First-principles data

At the HSEsol level, IrSn in P-3m1 shows a density of states within about 0.4 eV of the Fermi level of 0.277 states/eV per atom.
According to r²SCAN-L, Hf substituting for La in Ag2Al3La in P6/mmm (1 in 9) has a density of states within about 0.4 eV of the Fermi level of 0.316 states/eV per atom.
At the r²SCAN-L level, AgScCdAl in Pmmm shows a density of states within about 0.4 eV of the Fermi level of 0.659 states/eV per atom.
According to BEEF-vdW, a neutral native Rb interstitial in rubidium copper trifluoride in P4/mbm (30-atom cell) has a density of states within about 0.4 eV of the Fermi level of 0.315 states/eV per atom.
According to r²SCAN+D3(BJ), Ti2S2SeTe in Pm has a density of states within about 0.4 eV of the Fermi level of 0.581 states/eV per atom.
At the DFT-PBEsol level, Ca2Pt4Sn3Zn in P-4m2 shows a density of states within about 0.4 eV of the Fermi level of 0.512 states/eV per atom.
According to WC, Ni4Ti in I4/m has a density of states within about 0.4 eV of the Fermi level of 1.251 states/eV per atom.
At the DFT-HSE06 level, AuBi2Sb in R-3m shows a density of states within about 0.4 eV of the Fermi level of 0.409 states/eV per atom.
According to vdW-DF-C09, Br substituting for P in P2SbSe3Y6 in P-1 (1 in 6) has a density of states within about 0.4 eV of the Fermi level of 0.364 states/eV per atom.
At the SG4 level, Hf5In2 in P-1 shows a density of states within about 0.4 eV of the Fermi level of 0.914 states/eV per atom.
According to HSE06+D3(BJ), Br substituting for S in HfTaS2Se2 in C2/m (1 in 12) has a density of states within about 0.4 eV of the Fermi level of 0.186 states/eV per atom.
According to r²SCAN+SOC, a neutral Ta-on-Ge antisite in Ta4AlGe in I422 (24-atom cell) has a density of states within about 0.4 eV of the Fermi level of 0.665 states/eV per atom.
According to DFT-PBEsol, AuBa2 in I4/mcm has a density of states within about 0.4 eV of the Fermi level of 1.017 states/eV per atom.
According to rVV10, a neutral vacancy on the S sublattice (site 1 of 2) in Pt3S2Se2Te2 in P3m1 (36-atom cell) has a density of states within about 0.4 eV of the Fermi level of 0.391 states/eV per atom.
According to r²SCAN+rVV10, Pb2Sn3HgTe6 in P-1 has a density of states within about 0.4 eV of the Fermi level of 0.294 states/eV per atom.
At the r²SCAN+rVV10 level, a neutral Ge-on-Pd antisite (next to 4 Ge, 4 Ni, 4 Pd and 1 Si) in Pd2Ni2GeSi in P4mm (24-atom cell) shows a density of states within about 0.4 eV of the Fermi level of 0.337 states/eV per atom.
According to r²SCAN+rVV10, MnAu5In in P4/mmm has a density of states within about 0.4 eV of the Fermi level of 0.376 states/eV per atom, a spin polarisation near the Fermi level of -15.53 % and a largest spin moment on one atom of 4.465 μB.
At the DFT (LDA) level, a neutral Al-on-Zr antisite in Al8NiZr2 in P4/mmm (33-atom cell) shows a density of states within about 0.4 eV of the Fermi level of 0.363 states/eV per atom.
At the SOGGA level, Ta substituting for Mo in MoNb2Si2 in P4/mbm (1 in 6) shows a density of states within about 0.4 eV of the Fermi level of 0.612 states/eV per atom.
According to DFT-r2SCAN, BaGePd in P213 has a density of states within about 0.4 eV of the Fermi level of 0.317 states/eV per atom.
According to vdW-DF3-opt1, ruthenium diboride in Pmmn has a density of states within about 0.4 eV of the Fermi level of 0.258 states/eV per atom.
According to mBEEF, a neutral Ga-on-Ni antisite (site 2 of 5) in CrGaNi14 in P4/mmm (32-atom cell) has a density of states within about 0.4 eV of the Fermi level of 0.911 states/eV per atom, a spin polarisation near the Fermi level of -34.89 %, a net spin moment of the cell of 20.73 μB and a largest spin moment on one atom of 2.895 μB.
According to DFT-PBEsol, Cu2PS4 in I-42m has a density of states within about 0.4 eV of the Fermi level of 0.661 states/eV per atom.
At the DFT-HSE06 level, P substituting for S (4-fold site) in Ir3S8 in R-3 (1 in 24) shows a density of states within about 0.4 eV of the Fermi level of 0.010 states/eV per atom.
At the DFT-HSE06 level, Ga substituting for Si (4-fold site) in Sr2MgAu4Si3 in P-4m2 (1 in 12) shows a density of states within about 0.4 eV of the Fermi level of 0.328 states/eV per atom.
According to DFT-HSE06, Mo6Nb3W in P21/m has a density of states within about 0.4 eV of the Fermi level of 0.420 states/eV per atom.
At the r²SCAN+SOC level, Al3Y3Zn2 in Cmcm shows a density of states within about 0.4 eV of the Fermi level of 0.629 states/eV per atom.
At the DFT-HSE06 level, Cu4MgY in F-43m shows a density of states within about 0.4 eV of the Fermi level of 0.336 states/eV per atom.
At the HISS level, Si10TaV2W2 in I4/mmm shows a density of states within about 0.4 eV of the Fermi level of 0.209 states/eV per atom.
According to HSEsol, P substituting for C (site 2 of 2) in dimolybdenum carbide in P-31m (1 in 9) has a density of states within about 0.4 eV of the Fermi level of 0.501 states/eV per atom.
At the DFT-HSE06 level, a neutral vacancy on the Hf sublattice (11-fold site) in Hf6NiTe2 in P31m (27-atom cell) shows a density of states within about 0.4 eV of the Fermi level of 0.477 states/eV per atom.
According to PBEsol+SOC, Cu substituting for Mn in Al2Au4Mn in I4/mmm (1 in 4) has a density of states within about 0.4 eV of the Fermi level of 0.404 states/eV per atom, a net spin moment of the cell of 3.31 μB, a largest spin moment on one atom of 3.452 μB and a largest orbital moment on one atom, in size of 0.017 μB.